Simulation summary

near-interface oxygen vacancy in a-Al$_2$O$_3$/a-InGa$_3$Zn$_2$O$_8$, 0.3 Å deep in the a-InGa$_3$Zn$_2$O$_8$ layer measured from interface 1, bonded to 1 Al, 1 Ga and 1 Zn; HISS (remark: one site in one model; shallow levels aren't counted; includes a wider rearrangement of the stack; a lower structure may be missing); stable charge with the Fermi level at the VBM of amorphous InGa3Zn2O8 2 e; stable charge with the Fermi level at the CBM of amorphous InGa3Zn2O8 0.00 e
V_Ga + 3H complex near the amorphous HfO$_2$/amorphous InGa$_3$Zn$_2$O$_8$ interface, 3.0 Å into the a-InGa$_3$Zn$_2$O$_8$ from interface 1; HSE06 (remark: one site in one model; shallow levels aren't counted; includes a wider rearrangement of the stack); stable charge with the Fermi level at the VBM of amorphous InGa3Zn2O8 3 e; stable charge with the Fermi level at the CBM of amorphous InGa3Zn2O8 0.00 e